1. ScCo3B2 (scandium cobalt boride) (P6/mmm): PBEsol ΔHf -0.61 eV atom⁻¹
2. Cr3Si-type Ti3Pt: r2SCAN ΔHf -0.70 eV atom⁻¹
3. Sr2Y2CuAgSeSTe4 (Cm), 2/2 SL: r2SCAN ΔHf -1.56 eV atom⁻¹
4. CaCdP (calcium cadmium phosphide) (C2/m): optB88-vdW (remark: doubtful: it includes the strain energy of another functional's geometry) ΔHf -0.78 eV atom⁻¹